Calculated properties

K2HSI (space group P21/m) was studied in r2SCAN+D3(BJ)-ATM, where its mean electronic relative permittivity equals 2.765 and its long-wavelength refractive index (mean over directions) equals 1.663.
When Lu2O3 (Ia-3) is measured, the electronic permittivity is 4 and the refractive index is 1.9349 (at 589 nm). A-type lutetia was studied in r²SCAN, where its mean electronic relative permittivity equals 4.227, its long-wavelength refractive index (mean over directions) equals 2.056 and its birefringence (extraordinary less ordinary index) equals -0.046.
Within GGA-PBEsol, Mg2HgZn2Se5 (space group I-4m2) (at 2 GPa) (remark: doubtful) is found to have a mean electronic relative permittivity of 6.962 and a long-wavelength refractive index (mean over directions) of 2.639.
Au2ZnSiS4 (space group Pmn21) was studied in r²SCAN, where its mean electronic relative permittivity equals 6.800 and its long-wavelength refractive index (mean over directions) equals 2.608.
Within LDA, MgTe (space group P42/mnm) (at 1.5 GPa) is found to have a mean electronic relative permittivity of 5.441, a long-wavelength refractive index (mean over directions) of 2.333 and a birefringence (extraordinary less ordinary index) of 0.002.
Within GGA-PBEsol, ordered InPSTe2.5Se0.5 (space group P1) (remark: doubtful) is found to have a mean electronic relative permittivity of 12.24 and a long-wavelength refractive index (mean over directions) of 3.499.
NaGeCl3 (space group R3c) was studied in BLYP (remark: doubtful), where its mean electronic relative permittivity equals 2.796, its long-wavelength refractive index (mean over directions) equals 1.672 and its birefringence (extraordinary less ordinary index) equals -0.028.
Within GGA-PBEsol, K2AcAlSe4 (space group P2/m) (remark: doubtful) is found to have a mean electronic relative permittivity of 6.187 and a long-wavelength refractive index (mean over directions) of 2.487.
Within r²SCAN, CsK3Au2BiSb (space group Pm) (remark: doubtful) is found to have a mean electronic relative permittivity of 7.141 and a long-wavelength refractive index (mean over directions) of 2.672.
BaSiCl4F2 (space group I4/mmm) was studied in r²SCAN, where its mean electronic relative permittivity equals 2.285, its long-wavelength refractive index (mean over directions) equals 1.512 and its birefringence (extraordinary less ordinary index) equals -0.148.
Within GGA-PBEsol, Cu2ZnICl3 (space group Cm) is found to have a mean electronic relative permittivity of 4.586 and a long-wavelength refractive index (mean over directions) of 2.141.
TlSeO3F (space group P21/m) was studied in GGA-PBEsol, where its mean electronic relative permittivity equals 4.193 and its long-wavelength refractive index (mean over directions) equals 2.048.
Within AM05, InHBr (space group C2/m) is found to have a mean electronic relative permittivity of 4.694 and a long-wavelength refractive index (mean over directions) of 2.167.
Cu2CdHfSe2Te2 (space group Fmm2) (under biaxial strain of +0.5% in the (001) plane) was studied in GGA-PBEsol (remark: doubtful), where its mean electronic relative permittivity equals 10.83 and its long-wavelength refractive index (mean over directions) equals 3.291.
Within GGA-PBEsol, BeCdGeS2O2 (space group C2) is found to have a mean electronic relative permittivity of 5.462 and a long-wavelength refractive index (mean over directions) of 2.337.
Within r²SCAN, Na2CdI4 (space group Cmmm) is found to have a mean electronic relative permittivity of 3.572 and a long-wavelength refractive index (mean over directions) of 1.890.
K5AuSb2 (space group R-3m) was studied in GGA-PBEsol (remark: doubtful), where its mean electronic relative permittivity equals 7.016 and its long-wavelength refractive index (mean over directions) equals 2.649.
KRbAsOF5 (space group Imm2) was studied in r2SCAN+D4, where its mean electronic relative permittivity equals 2.055 and its long-wavelength refractive index (mean over directions) equals 1.434.
Within r²SCAN, AgTlSnCl6 (space group P312) is found to have a mean electronic relative permittivity of 3.252 and a long-wavelength refractive index (mean over directions) of 1.803.
Within r2SCAN+D3(BJ)-ATM, Zn2SnSe4 (space group I-4) (pressurized to 6 GPa) is found to have a mean electronic relative permittivity of 7.674 and a long-wavelength refractive index (mean over directions) of 2.770.
Within r²SCAN, ScGaAu2O6 (space group P2/m) is found to have a mean electronic relative permittivity of 6.141 and a long-wavelength refractive index (mean over directions) of 2.478.
LuScGe2O7 (space group C2) was studied in r2SCAN+D3(BJ), where its mean electronic relative permittivity equals 3.480 and its long-wavelength refractive index (mean over directions) equals 1.865.
K2NaIrH6 (space group Fm-3m) was studied in LDA, where its mean electronic relative permittivity equals 3.663, its long-wavelength refractive index (mean over directions) equals 1.914 and its birefringence (extraordinary less ordinary index) equals 0.000.
Within GGA-PBEsol, ordered Sr0.5Ca0.5SnTe1.5S0.5 (space group Pm) (remark: doubtful: the cells may differ in a second way, such as a distortion that only some of them made, so their differences needn't come from the stated change) is found to have a mean electronic relative permittivity of 10.90.
ordered Cs0.5Na0.5SnCl3 (space group R3) was studied in SG4 (remark: doubtful), where its mean electronic relative permittivity equals 3.317, its long-wavelength refractive index (mean over directions) equals 1.821 and its birefringence (extraordinary less ordinary index) equals -0.023.
BeAl2Te2Se2 (space group P1) was studied in GGA-PBEsol, where its mean electronic relative permittivity equals 7.525 and its long-wavelength refractive index (mean over directions) equals 2.743.
Within GGA-PBEsol, lithium orthotantalate (space group C2/m) is found to have a mean electronic relative permittivity of 4.018 and a long-wavelength refractive index (mean over directions) of 2.004.
In the lab, unstrained MgSe (rock salt, Fm-3m) shows a refractive index of 2.44 (at 589 nm). In the lab, unstrained MgSe (rock-salt, Fm-3m) shows an electronic permittivity of 5.95. Within LDA, MgSe (space group R3m) (+3% uniaxial strain along [1-100]) is found to have a mean electronic relative permittivity of 4.782 and a long-wavelength refractive index (mean over directions) of 2.187.
Within GGA-PBEsol, GaAl2P2N (space group Imm2) (remark: doubtful) is found to have a mean electronic relative permittivity of 9.471 and a long-wavelength refractive index (mean over directions) of 3.077.
Within r²SCAN, InSeF (space group P63mc) (remark: doubtful) is found to have a mean electronic relative permittivity of 7.276 and a long-wavelength refractive index (mean over directions) of 2.697.
Within r²SCAN, Tl2HSeBr (space group P21/m) is found to have a mean electronic relative permittivity of 6.019 and a long-wavelength refractive index (mean over directions) of 2.453.
BaV2PdO8 (space group P-3) was studied in AM05, where its mean electronic relative permittivity equals 5.684, its long-wavelength refractive index (mean over directions) equals 2.384 and its birefringence (extraordinary less ordinary index) equals -0.318.